Calculated properties

compound, symmetry, system, method, remark, work function [eV]
RuCo (110), P4/mmm, d_slab = 3.6 Å, r2SCAN+rVV10, doubtful, 4.7